Simulation summary

Substitutional Sn on the Cd site in wurtzite CdS was studied in DD-RSH-CAM, where its shortest Sn–S bond length, q = +1 equals 2.54 Å and its off-center distance of the Sn dopant, charge state +1 equals 0.01 Å.